DFT results

| Formula | Space group | Case | Functional | Remark | Result |
|---|---|---|---|---|---|
| In6Ga2Se5S3 | P3m1 | +3% uniaxial strain along [1-100] | PBE+D3(BJ) | doubtful: the gap is so narrow that the bands may be inverted | hole effective mass (harmonic mean over directions) 0.111 m_0 |
| YSb3Te6 | R3m | - | PBE+D3(BJ) | - | hole effective mass (harmonic mean over directions) 0.159 m_0 |
| AlB5N3Sb3 | C2 | - | PBE+D3(BJ) | - | hole effective mass (harmonic mean over directions) 0.317 m_0 |
| Ba2ZrTiO6 | P4/mmm | -1.2% biaxial strain in the (001) plane | PBE | doubtful | hole effective mass (harmonic mean over directions) 1.183 m_0 |
| PbSi4C7 | P-6 | - | GFN1-xTB (tight binding) | - | hole effective mass (harmonic mean over directions) 0.441 m_0 |
| Sr2PbZrO6 | P4/mmm | - | PBEsol | doubtful | hole effective mass (harmonic mean over directions) 0.567 m_0 |
| Y2Ge2O5 | P-3m1 | - | LDA | - | hole effective mass (harmonic mean over directions) 1.637 m_0 |
| Cs2Zn2Cl3Br3 | P-6m2 | -1.2% biaxial strain in the (10-10) plane | PBE | doubtful | hole effective mass (harmonic mean over directions) 1.028 m_0 |
| MgSn3O4 | P4mm | - | LDA | - | hole effective mass (harmonic mean over directions) 0.993 m_0 |
| thortveitite-type In2Ge2O7 | C2/m | -2.4% uniaxial strain along [001] | PBE+D3 | - | hole effective mass (harmonic mean over directions) 1.228 m_0 |
| Al6AsP2Sb3 | Cm | -0.8% uniaxial strain along [001] | PBE | - | hole effective mass (harmonic mean over directions) 0.214 m_0; E_strain 0.452 meV per atom; stress along the uniaxial loading direction (positive for tension) -0.725 GPa |
| ordered Sc0.5In0.5N | Pmn21 | +2.4% uniaxial strain along [001] | r²SCAN+D3(BJ) | - | hole effective mass (harmonic mean over directions) 1.016 m_0; E_strain 2.126 meV per atom; stress along the uniaxial loading direction (positive for tension) 2.012 GPa |
| defect stannite ZnIn2Se4 | I-42m | - | LDA | - | hole effective mass (harmonic mean over directions) 0.219 m_0 |
| ordered Cd0.5Zn0.5Te | Cm | -3% biaxial strain in the (001) plane | GLLB-SC | - | hole effective mass (harmonic mean over directions) 0.271 m_0 |
| alpha-CaH2 | - | -0.8% biaxial strain in the (010) plane | WC | doubtful | hole effective mass (harmonic mean over directions) 1.882 m_0 |
| monoclinic HfO2 | - | +2.4% uniaxial strain along [010] | r2SCAN | - | hole effective mass (harmonic mean over directions) 3.088 m_0 |
| cubic SrTiO3 | Pm-3m | at 4.5 GPa | TASK | doubtful | hole effective mass (harmonic mean over directions) 1.164 m_0 |
| LiC | Immm | - | PBE | - | hole effective mass (harmonic mean over directions) 1.857 m_0 |
| InGa3Al2P6 | Pm | +1% uniaxial strain along [010] | PBE | doubtful | hole effective mass (harmonic mean over directions) 0.251 m_0 |
| ordered W0.5Mo0.5O3 | Amm2 | at 6 GPa | GLLB-SC | doubtful | hole effective mass (harmonic mean over directions) 1.798 m_0 |
| Cd2ZnCl6 | C2/m | - | optB86b-vdW | doubtful | hole effective mass (harmonic mean over directions) 1.957 m_0 |
| Li2TaNbO6 | R3 | +0.8% biaxial strain in the (0001) plane | PBEsol | - | hole effective mass (harmonic mean over directions) 2.150 m_0; E_strain 0.808 meV per atom; mean in-plane stress (negative in compression) 1.773 GPa |
| ordered In0.25Ga0.75Se | Cm | +1.6% biaxial strain in the (100) plane, other dimensions held | GLLB-SC | - | hole effective mass (harmonic mean over directions) 0.275 m_0 |
| ScGa3O6 | R3 | - | LDA | - | hole effective mass (harmonic mean over directions) 1.820 m_0 |